Computed values

| crystal | space group | experiment | method | formation enthalpy [eV per atom] |
|---|---|---|---|---|
| RbSnBrCl$_2$ | No. 62 | - | r2SCAN+rVV10 | -1.58 |
| TiNiPt$_2$ | No. 63 | - | r2SCAN meta-GGA | -0.82 |
| Sc$_2$BI$_2$ | No. 166 | - | optB86b-vdW | -0.79 |
| LiRhIrSi2 | P4/nmm | - | r2SCAN meta-GGA | -0.72 |
| BaAgBi | No. 59 | - | r2SCAN+rVV10 | -0.69 |
| LiAlSiO$_4$ | No. 24 | LiAlSiO4 (phase not stated): formation enthalpy -2124.2 kJ/mol, or -3.1451 eV/atom (298 K) | r2SCAN meta-GGA | -2.98 |
| MgTeO$_4$ | No. 65 | - | r2SCAN meta-GGA | -1.75 |
| AgCuAl2Te4 | I-4 | - | HSE06+D3 | -0.39 |